First-principles data

Calculations on an aluminum–chlorine defect pair (Al_Zr–Cl_O) in monoclinic zirconium dioxide (charge -1, spin 1/2, on the O site with 3 Zr at a mean 2.09 Å, about C1 symmetry, nucleus: Zr with 7 O at 2.05 to 2.30 Å, 3.29 Å from the atom with the most spin) with DD-PBE0 on HSE06 geometries (remark: hardly checked against measurements for such a metal; much of the isotropic part may be the PAW potential's error; the isotropic part is numerically unsure by about 3 MHz; the orbital term is left out, and may be large; the isotropic part lacks core polarization) yield an a_iso(⁹¹Zr) of 9.07 MHz.